DFT results

cubic antiperovskite Mg3NAs; PET-OMAD-S (machine-learned potential); heat of formation -0.80 eV per atom